Computed values

- NaI3O8 in P-4, T = 300 K: DFT-r2SCAN intragranular κ_lat along the a axis (grain size 100 nm) 0.85 W/(m·K), b-axis lattice thermal conductivity of a single 100 nm grain 0.85 W/(m·K), lattice thermal conductivity along the c axis within a single 100 nm grain 0.69 W/(m·K)
- barium silver antimonide BaAgSb in P63/mmc, T = 300 K: r2SCAN+rVV10 intragranular κ_lat along the a axis (grain size 100 nm) 2.4 W/(m·K), b-axis lattice thermal conductivity of a single 100 nm grain 2.4 W/(m·K), lattice thermal conductivity along the c axis within a single 100 nm grain 1.7 W/(m·K)
- barium magnesium antimonide Ba3Mg2Sb4 in C2/m, T = 300 K: r2SCAN+rVV10 (remark: metallic, and in good metals electrons carry most of the heat; the lattice part leaves out scattering by electrons, so may be too high) intragranular κ_lat along the a axis (grain size 100 nm) 1.4 W/(m·K), b-axis lattice thermal conductivity of a single 100 nm grain 1.9 W/(m·K), lattice thermal conductivity along the c axis within a single 100 nm grain 1.4 W/(m·K)
- manganese palladium oxide Mn3PdO8 in R-3m, T = 300 K: r2SCAN+U+rVV10 intragranular κ_lat along the a axis (grain size 100 nm) 54 W/(m·K), b-axis lattice thermal conductivity of a single 100 nm grain 54 W/(m·K), lattice thermal conductivity along the c axis within a single 100 nm grain 2.5 W/(m·K)
- magnesium niobium oxide Mg3Nb2O8 in Cmce, T = 600 K: DFT-r2SCAN intragranular κ_lat along the a axis (grain size 100 nm) 3.9 W/(m·K), b-axis lattice thermal conductivity of a single 100 nm grain 2.8 W/(m·K), lattice thermal conductivity along the c axis within a single 100 nm grain 3.8 W/(m·K)
- LaGaTeO6 in P-31c, T = 600 K: DFT-r2SCAN intragranular κ_lat along the a axis (grain size 100 nm) 3.2 W/(m·K), b-axis lattice thermal conductivity of a single 100 nm grain 3.2 W/(m·K), lattice thermal conductivity along the c axis within a single 100 nm grain 2.5 W/(m·K)
- clinohedrite (CaZnSiO4·H2O), T = 300 K: DFT-r2SCAN intragranular κ_lat along the a axis (grain size 100 nm) 3.3 W/(m·K), b-axis lattice thermal conductivity of a single 100 nm grain 2.3 W/(m·K), lattice thermal conductivity along the c axis within a single 100 nm grain 3.6 W/(m·K)
- Sm2SCl4 in C2/c, at 300 K: DFT-r2SCAN intragranular κ_lat along the a axis (grain size 100 nm) 0.80 W/(m·K), b-axis lattice thermal conductivity of a single 100 nm grain 0.81 W/(m·K), lattice thermal conductivity along the c axis within a single 100 nm grain 1.2 W/(m·K)
- cesium nickel iodide CsNiI3 in P63/mmc, T = 300 K: r2SCAN+U+rVV10 intragranular κ_lat along the a axis (grain size 100 nm) 0.32 W/(m·K), b-axis lattice thermal conductivity of a single 100 nm grain 0.32 W/(m·K), lattice thermal conductivity along the c axis within a single 100 nm grain 1.0 W/(m·K)
- calcium phosphide Ca3P4 in Fdd2, T = 300 K: DFT-r2SCAN intragranular κ_lat along the a axis (grain size 100 nm) 2.5 W/(m·K), b-axis lattice thermal conductivity of a single 100 nm grain 2.3 W/(m·K), lattice thermal conductivity along the c axis within a single 100 nm grain 2.6 W/(m·K)
- K2NiF4-type SrLaCoO4 in I4mm, T = 600 K: r2SCAN+U intragranular κ_lat along the a axis (grain size 100 nm) 3.1 W/(m·K), b-axis lattice thermal conductivity of a single 100 nm grain 3.1 W/(m·K), lattice thermal conductivity along the c axis within a single 100 nm grain 2.5 W/(m·K)
- arsenic dioxide in P-1, T = 300 K: r2SCAN+rVV10 intragranular κ_lat along the a axis (grain size 100 nm) 4.8 W/(m·K), b-axis lattice thermal conductivity of a single 100 nm grain 2.0 W/(m·K), lattice thermal conductivity along the c axis within a single 100 nm grain 6.1 W/(m·K)
- FeP3O11 in C2/c, T = 300 K: r2SCAN+U intragranular κ_lat along the a axis (grain size 100 nm) 3.0 W/(m·K), b-axis lattice thermal conductivity of a single 100 nm grain 1.2 W/(m·K), lattice thermal conductivity along the c axis within a single 100 nm grain 2.2 W/(m·K)
- Ca4MgSi2N6 in Fddd, T = 300 K: DFT-r2SCAN intragranular κ_lat along the a axis (grain size 100 nm) 4.8 W/(m·K), b-axis lattice thermal conductivity of a single 100 nm grain 2.5 W/(m·K), lattice thermal conductivity along the c axis within a single 100 nm grain 2.3 W/(m·K)
- Rb2GeSi3O9 in P63/m, T = 300 K: DFT-r2SCAN intragranular κ_lat along the a axis (grain size 100 nm) 2.5 W/(m·K), b-axis lattice thermal conductivity of a single 100 nm grain 2.5 W/(m·K), lattice thermal conductivity along the c axis within a single 100 nm grain 4.2 W/(m·K)
- SrCr2SnO6 in R3, at 300 K: r2SCAN+U intragranular κ_lat along the a axis (grain size 100 nm) 5.2 W/(m·K), b-axis lattice thermal conductivity of a single 100 nm grain 5.2 W/(m·K), lattice thermal conductivity along the c axis within a single 100 nm grain 5.0 W/(m·K)
- Sr2TiO(PO4)2 in Cc, T = 300 K: DFT-r2SCAN intragranular κ_lat along the a axis (grain size 100 nm) 2.2 W/(m·K), b-axis lattice thermal conductivity of a single 100 nm grain 1.4 W/(m·K), lattice thermal conductivity along the c axis within a single 100 nm grain 2.1 W/(m·K)
- barium tin sulfide Ba2SnS4 in P21/c, T = 300 K: r2SCAN+rVV10 intragranular κ_lat along the a axis (grain size 100 nm) 0.51 W/(m·K), b-axis lattice thermal conductivity of a single 100 nm grain 0.48 W/(m·K), lattice thermal conductivity along the c axis within a single 100 nm grain 0.53 W/(m·K)
- double perovskite NaLa2OsO6, T = 600 K: DFT-r2SCAN intragranular κ_lat along the a axis (grain size 100 nm) 1.5 W/(m·K), b-axis lattice thermal conductivity of a single 100 nm grain 1.4 W/(m·K), lattice thermal conductivity along the c axis within a single 100 nm grain 1.5 W/(m·K)
- strontium titanium iridium oxide SrTiIrO6 in P312, T = 600 K: DFT-r2SCAN intragranular κ_lat along the a axis (grain size 100 nm) 2.0 W/(m·K), b-axis lattice thermal conductivity of a single 100 nm grain 2.0 W/(m·K), lattice thermal conductivity along the c axis within a single 100 nm grain 1.1 W/(m·K)
- Zr3O3N2 in Cmcm, T = 600 K: DFT-r2SCAN intragranular κ_lat along the a axis (grain size 100 nm) 5.3 W/(m·K), b-axis lattice thermal conductivity of a single 100 nm grain 3.8 W/(m·K), lattice thermal conductivity along the c axis within a single 100 nm grain 5.5 W/(m·K)
- ordered MgTe0.75S0.25 in Pmn21, T = 300 K: r2SCAN+rVV10 intragranular κ_lat along the a axis (grain size 100 nm) 3.1 W/(m·K), b-axis lattice thermal conductivity of a single 100 nm grain 2.7 W/(m·K), lattice thermal conductivity along the c axis within a single 100 nm grain 3.4 W/(m·K)
- Ag3Cu3P2S8 in P1, T = 300 K: DFT-r2SCAN intragranular κ_lat along the a axis (grain size 100 nm) 0.49 W/(m·K), b-axis lattice thermal conductivity of a single 100 nm grain 0.44 W/(m·K), lattice thermal conductivity along the c axis within a single 100 nm grain 0.51 W/(m·K)
- orthorhombic trinickel bis(arsenate), T = 300 K: r2SCAN+U intragranular κ_lat along the a axis (grain size 100 nm) 8.4 W/(m·K), b-axis lattice thermal conductivity of a single 100 nm grain 6.6 W/(m·K), lattice thermal conductivity along the c axis within a single 100 nm grain 8.6 W/(m·K)
- hollandite BaRu6O12 in P4/n, T = 600 K: DFT-r2SCAN (remark: metallic, and in good metals electrons carry most of the heat; the lattice part leaves out scattering by electrons, so may be too high) intragranular κ_lat along the a axis (grain size 100 nm) 1.6 W/(m·K), b-axis lattice thermal conductivity of a single 100 nm grain 1.6 W/(m·K), lattice thermal conductivity along the c axis within a single 100 nm grain 4.5 W/(m·K)
- rubidium potassium gold arsenide RbK3Au2As2 in Pm, T = 300 K: r2SCAN+rVV10 intragranular κ_lat along the a axis (grain size 100 nm) 0.78 W/(m·K), b-axis lattice thermal conductivity of a single 100 nm grain 0.70 W/(m·K), lattice thermal conductivity along the c axis within a single 100 nm grain 0.79 W/(m·K)
- CrGeSbO6 in P42nm, at 300 K: r2SCAN+U intragranular κ_lat along the a axis (grain size 100 nm) 16 W/(m·K), b-axis lattice thermal conductivity of a single 100 nm grain 16 W/(m·K), lattice thermal conductivity along the c axis within a single 100 nm grain 16 W/(m·K)
- Sr2ZnBiP in P21/m, at 300 K: r2SCAN+rVV10 intragranular κ_lat along the a axis (grain size 100 nm) 0.88 W/(m·K), b-axis lattice thermal conductivity of a single 100 nm grain 2.1 W/(m·K), lattice thermal conductivity along the c axis within a single 100 nm grain 0.78 W/(m·K)
- CrSiAsO in Pmc21, T = 300 K: DFT-r2SCAN intragranular κ_lat along the a axis (grain size 100 nm) 2.0 W/(m·K), b-axis lattice thermal conductivity of a single 100 nm grain 1.6 W/(m·K), lattice thermal conductivity along the c axis within a single 100 nm grain 2.0 W/(m·K)
- zirconium vanadium selenide ZrV2Se4 in Cm, T = 600 K: DFT-r2SCAN intragranular κ_lat along the a axis (grain size 100 nm) 1.8 W/(m·K), b-axis lattice thermal conductivity of a single 100 nm grain 2.6 W/(m·K), lattice thermal conductivity along the c axis within a single 100 nm grain 1.6 W/(m·K)
- copper zinc tungsten oxide CuZnW2O8 in P1, T = 300 K: DFT-r2SCAN intragranular κ_lat along the a axis (grain size 100 nm) 2.8 W/(m·K), b-axis lattice thermal conductivity of a single 100 nm grain 4.6 W/(m·K), lattice thermal conductivity along the c axis within a single 100 nm grain 2.2 W/(m·K)
- nickel uranium oxide NiU2O6 in P321, T = 600 K: r2SCAN+U intragranular κ_lat along the a axis (grain size 100 nm) 2.1 W/(m·K), b-axis lattice thermal conductivity of a single 100 nm grain 2.1 W/(m·K), lattice thermal conductivity along the c axis within a single 100 nm grain 3.0 W/(m·K)